At the r2SCAN-L level, PdNi3GeSi in No. 156 shows a density of states within about 0.2 eV of the Fermi energy of 0.558 states/eV per atom. According to HSEsol, the O_N defect in MgSc2InN in No. 123 (1 in 8) has a density of states within about 0.4 eV of the Fermi energy of 0.167 states/eV per atom.